According to PET-OMat-S (machine-learned potential), Ta2NbRh in P4/mmm has a lowest zone-center optical phonon frequency (negative if imaginary) of 100.5 cm-1.
According to GGA-PBEsol, L12 MnNi3 in Pm-3m has a lowest zone-center optical phonon frequency (negative if imaginary) of 223.2 cm-1.
At the GGA-PBEsol level, K2TlInO4 in P2/m shows a lowest zone-center optical phonon frequency (negative if imaginary) of 93.05 cm-1, a mean high-frequency relative permittivity of 4.481 and a n_avg (long-wavelength limit, mean over directions) of 2.117.
At the GGA-PBEsol level, Al2Sn2Se3S in Fmm2 (-3% uniaxial strain along [010]) shows a lowest zone-center optical phonon frequency (negative if imaginary) of 50.84 cm-1.
At the EAM (force field) level, Zr2CoNi in P21/m (+1% biaxial strain in the (001) plane, other dimensions held) (remark: doubtful: it relaxed to a cell whose proportions differ from the given one's by over 8%) shows a lowest zone-center optical phonon frequency (negative if imaginary) of 39.32 cm-1.
According to rVV10, ScFClI in R3m has a lowest zone-center optical phonon frequency (negative if imaginary) of 90.22 cm-1.
At the B3LYP level, KVI3 in P63/mmc (remark: not the ground state) shows a lowest zone-center optical phonon frequency (negative if imaginary) of -33.73 cm-1.
At the r2SCAN+rVV10 level, PtSBr2 in P21/m (+1% biaxial strain in the (100) plane) shows a lowest zone-center optical phonon frequency (negative if imaginary) of 36.89 cm-1.